Simulation summary

monoclinic Pd2ZnAl6 in C2/m, No. 12 by r2SCAN meta-GGA -> 46 component of the elastic stiffness tensor in Voigt notation -24.8 GPa
orthorhombic Pd4AgAu in Cmmm, No. 65 by r2SCAN meta-GGA -> 44 component of the elastic stiffness tensor in Voigt notation 69.0 GPa, 55 component of the elastic stiffness tensor in Voigt notation 75.6 GPa, 66 component of the elastic stiffness tensor in Voigt notation 70.4 GPa
monoclinic NbSeBr3 in P2/c, No. 13 by r2SCAN+rVV10 -> 11 component of the elastic stiffness tensor in Voigt notation 30.1 GPa, 12 component of the elastic stiffness tensor in Voigt notation 5.5 GPa, 13 component of the elastic stiffness tensor in Voigt notation 7.7 GPa, 22 component of the elastic stiffness tensor in Voigt notation 32.2 GPa, 23 component of the elastic stiffness tensor in Voigt notation 7.0 GPa, 33 component of the elastic stiffness tensor in Voigt notation 62.9 GPa
Ba8AgAs5 in I-4 by r2SCAN+rVV10 -> 11 component of the elastic stiffness tensor in Voigt notation 65.5 GPa, 12 component of the elastic stiffness tensor in Voigt notation 13.5 GPa, 13 component of the elastic stiffness tensor in Voigt notation 14.4 GPa, 33 component of the elastic stiffness tensor in Voigt notation 67.4 GPa, 44 component of the elastic stiffness tensor in Voigt notation 16.2 GPa, 66 component of the elastic stiffness tensor in Voigt notation 13.7 GPa
monoclinic Y8IrGa2 in C2/m, No. 12 by r2SCAN meta-GGA -> 46 component of the elastic stiffness tensor in Voigt notation 6.4 GPa
zincblende indium(III) antimonide in F-43m, No. 216 by r2SCAN+rVV10 -> 11 component of the elastic stiffness tensor in Voigt notation 65.4 GPa, 12 component of the elastic stiffness tensor in Voigt notation 35.9 GPa, 44 component of the elastic stiffness tensor in Voigt notation 29.7 GPa; vs measured: C11 67.2 GPa (zincblende, 298 K), C12 35.9 GPa, C44 30.27 GPa
orthorhombic La2CuGa3 in Pmm2, No. 25 by r2SCAN meta-GGA -> 44 component of the elastic stiffness tensor in Voigt notation 31.0 GPa, 55 component of the elastic stiffness tensor in Voigt notation 29.8 GPa, 66 component of the elastic stiffness tensor in Voigt notation 37.6 GPa
SrLa2Se3 in P-3m1 by r2SCAN+rVV10 -> 11 component of the elastic stiffness tensor in Voigt notation 107 GPa, 12 component of the elastic stiffness tensor in Voigt notation 34.5 GPa, 13 component of the elastic stiffness tensor in Voigt notation 48.5 GPa, 33 component of the elastic stiffness tensor in Voigt notation 94.1 GPa, 44 component of the elastic stiffness tensor in Voigt notation 53.4 GPa, 14 component of the elastic stiffness tensor in Voigt notation 22.9 GPa
triclinic C5H11F3N2 in P-1, No. 2 by r2SCAN+rVV10 -> 45 component of the elastic stiffness tensor in Voigt notation -1.0 GPa, 46 component of the elastic stiffness tensor in Voigt notation -1.1 GPa, 56 component of the elastic stiffness tensor in Voigt notation -0.6 GPa
monoclinic Pd4B in C2/c, No. 15 by r2SCAN meta-GGA -> 44 component of the elastic stiffness tensor in Voigt notation 40.7 GPa, 55 component of the elastic stiffness tensor in Voigt notation 37.2 GPa, 66 component of the elastic stiffness tensor in Voigt notation 35.2 GPa, 15 component of the elastic stiffness tensor in Voigt notation -0.8 GPa, 25 component of the elastic stiffness tensor in Voigt notation -5.8 GPa, 35 component of the elastic stiffness tensor in Voigt notation -9.4 GPa
SrRhGeN in P4/nmm by r2SCAN meta-GGA -> 11 component of the elastic stiffness tensor in Voigt notation 145 GPa, 12 component of the elastic stiffness tensor in Voigt notation 73.2 GPa, 13 component of the elastic stiffness tensor in Voigt notation 84.2 GPa, 33 component of the elastic stiffness tensor in Voigt notation 206 GPa, 44 component of the elastic stiffness tensor in Voigt notation 56.4 GPa, 66 component of the elastic stiffness tensor in Voigt notation 68.0 GPa
orthorhombic SrAu3Al3 in Pmmn, No. 59 by r2SCAN meta-GGA -> 44 component of the elastic stiffness tensor in Voigt notation 21.7 GPa, 55 component of the elastic stiffness tensor in Voigt notation 29.8 GPa, 66 component of the elastic stiffness tensor in Voigt notation 60.0 GPa
NaH3Se2O6 in P21/c by r2SCAN meta-GGA -> 46 component of the elastic stiffness tensor in Voigt notation 0.4 GPa
orthorhombic CaLa3Sn2 in Ibam, No. 72 by r2SCAN meta-GGA -> 44 component of the elastic stiffness tensor in Voigt notation 23.8 GPa, 55 component of the elastic stiffness tensor in Voigt notation 18.7 GPa, 66 component of the elastic stiffness tensor in Voigt notation 22.7 GPa
orthorhombic PdPtCuAl in Pmmm, No. 47 by r2SCAN meta-GGA -> 11 component of the elastic stiffness tensor in Voigt notation 250 GPa, 12 component of the elastic stiffness tensor in Voigt notation 171 GPa, 13 component of the elastic stiffness tensor in Voigt notation 158 GPa, 22 component of the elastic stiffness tensor in Voigt notation 299 GPa, 23 component of the elastic stiffness tensor in Voigt notation 138 GPa, 33 component of the elastic stiffness tensor in Voigt notation 293 GPa
tetragonal Sr4CuZnW2O12 in P4/m, No. 83 by r2SCAN meta-GGA -> 16 component of the elastic stiffness tensor in Voigt notation 7.5 GPa
orthorhombic CrSnO(BO3) in Pnma, No. 62 by r2SCAN+U -> 44 component of the elastic stiffness tensor in Voigt notation 92.7 GPa, 55 component of the elastic stiffness tensor in Voigt notation 93.6 GPa, 66 component of the elastic stiffness tensor in Voigt notation 78.1 GPa
monoclinic Hf3Ti2Al4 in C2/m, No. 12 by r2SCAN meta-GGA -> 46 component of the elastic stiffness tensor in Voigt notation 3.4 GPa
monoclinic Nb3CS3 in P21/m, No. 11 by r2SCAN meta-GGA -> 44 component of the elastic stiffness tensor in Voigt notation 60.6 GPa, 55 component of the elastic stiffness tensor in Voigt notation 59.4 GPa, 66 component of the elastic stiffness tensor in Voigt notation 82.7 GPa, 15 component of the elastic stiffness tensor in Voigt notation -0.9 GPa, 25 component of the elastic stiffness tensor in Voigt notation -2.7 GPa, 35 component of the elastic stiffness tensor in Voigt notation 1.4 GPa
monoclinic RbBa2P5O15 in Pc, No. 7 by r2SCAN meta-GGA -> 11 component of the elastic stiffness tensor in Voigt notation 73.0 GPa, 12 component of the elastic stiffness tensor in Voigt notation 24.5 GPa, 13 component of the elastic stiffness tensor in Voigt notation 31.4 GPa, 22 component of the elastic stiffness tensor in Voigt notation 67.2 GPa, 23 component of the elastic stiffness tensor in Voigt notation 33.4 GPa, 33 component of the elastic stiffness tensor in Voigt notation 62.7 GPa
orthorhombic Zn2Ga3Sn in Cmcm, No. 63 by r2SCAN meta-GGA (remark: elastically unstable) -> 44 component of the elastic stiffness tensor in Voigt notation 10.0 GPa, 55 component of the elastic stiffness tensor in Voigt notation -6.7 GPa, 66 component of the elastic stiffness tensor in Voigt notation 5.7 GPa
orthorhombic BaLaAuO3 in Cmcm, No. 63 by r2SCAN meta-GGA (remark: elastically unstable) -> 11 component of the elastic stiffness tensor in Voigt notation 108 GPa, 12 component of the elastic stiffness tensor in Voigt notation 30.8 GPa, 13 component of the elastic stiffness tensor in Voigt notation 40.3 GPa, 22 component of the elastic stiffness tensor in Voigt notation 59.8 GPa, 23 component of the elastic stiffness tensor in Voigt notation 35.2 GPa, 33 component of the elastic stiffness tensor in Voigt notation 186 GPa
monoclinic SrVO3 in P21/m, No. 11 by r2SCAN+U -> 46 component of the elastic stiffness tensor in Voigt notation -0.5 GPa
Sc4BiSb3 in I4/mmm by r2SCAN+rVV10 -> 11 component of the elastic stiffness tensor in Voigt notation 164 GPa, 12 component of the elastic stiffness tensor in Voigt notation 24.4 GPa, 13 component of the elastic stiffness tensor in Voigt notation 24.6 GPa, 33 component of the elastic stiffness tensor in Voigt notation 165 GPa, 44 component of the elastic stiffness tensor in Voigt notation 28.0 GPa, 66 component of the elastic stiffness tensor in Voigt notation 28.1 GPa
orthorhombic Ba2PdH4 in Pnma, No. 62 by r2SCAN meta-GGA -> 11 component of the elastic stiffness tensor in Voigt notation 68.2 GPa, 12 component of the elastic stiffness tensor in Voigt notation 23.2 GPa, 13 component of the elastic stiffness tensor in Voigt notation 25.6 GPa, 22 component of the elastic stiffness tensor in Voigt notation 76.7 GPa, 23 component of the elastic stiffness tensor in Voigt notation 24.8 GPa, 33 component of the elastic stiffness tensor in Voigt notation 73.7 GPa
monoclinic Pd2AgGa6 in C2/m, No. 12 by r2SCAN meta-GGA -> 46 component of the elastic stiffness tensor in Voigt notation 1.2 GPa
monoclinic Ba2CaB2S6 in C2/m, No. 12 by r2SCAN meta-GGA -> 11 component of the elastic stiffness tensor in Voigt notation 99.3 GPa, 12 component of the elastic stiffness tensor in Voigt notation 18.7 GPa, 13 component of the elastic stiffness tensor in Voigt notation 25.6 GPa, 22 component of the elastic stiffness tensor in Voigt notation 106 GPa, 23 component of the elastic stiffness tensor in Voigt notation 27.8 GPa, 33 component of the elastic stiffness tensor in Voigt notation 49.9 GPa
Mg14NiMnO16 in P4/mmm by r2SCAN+U -> 11 component of the elastic stiffness tensor in Voigt notation 307 GPa, 12 component of the elastic stiffness tensor in Voigt notation 99.0 GPa, 13 component of the elastic stiffness tensor in Voigt notation 98.6 GPa, 33 component of the elastic stiffness tensor in Voigt notation 307 GPa, 44 component of the elastic stiffness tensor in Voigt notation 145 GPa, 66 component of the elastic stiffness tensor in Voigt notation 145 GPa
rhombohedral BiNi2SbO6 in R3, No. 146 by r2SCAN+U -> 11 component of the elastic stiffness tensor in Voigt notation 264 GPa, 12 component of the elastic stiffness tensor in Voigt notation 133 GPa, 13 component of the elastic stiffness tensor in Voigt notation 107 GPa, 33 component of the elastic stiffness tensor in Voigt notation 209 GPa, 44 component of the elastic stiffness tensor in Voigt notation 70.3 GPa, 14 component of the elastic stiffness tensor in Voigt notation -2.1 GPa
tetragonal CaLa2Ga2 in P4/mbm, No. 127 by r2SCAN meta-GGA -> 11 component of the elastic stiffness tensor in Voigt notation 70.2 GPa, 12 component of the elastic stiffness tensor in Voigt notation 27.1 GPa, 13 component of the elastic stiffness tensor in Voigt notation 40.2 GPa, 33 component of the elastic stiffness tensor in Voigt notation 61.3 GPa, 44 component of the elastic stiffness tensor in Voigt notation 31.6 GPa, 66 component of the elastic stiffness tensor in Voigt notation 35.3 GPa
orthorhombic CaLa3Zn2 in Pmc21, No. 26 by r2SCAN meta-GGA -> 44 component of the elastic stiffness tensor in Voigt notation 15.9 GPa, 55 component of the elastic stiffness tensor in Voigt notation 22.7 GPa, 66 component of the elastic stiffness tensor in Voigt notation 20.4 GPa
monoclinic SrMoO4 (strontium molybdate(VI)) in P21/c, No. 14 by r2SCAN meta-GGA -> 11 component of the elastic stiffness tensor in Voigt notation 106 GPa, 12 component of the elastic stiffness tensor in Voigt notation 19.1 GPa, 13 component of the elastic stiffness tensor in Voigt notation 27.7 GPa, 22 component of the elastic stiffness tensor in Voigt notation 112 GPa, 23 component of the elastic stiffness tensor in Voigt notation 38.6 GPa, 33 component of the elastic stiffness tensor in Voigt notation 106 GPa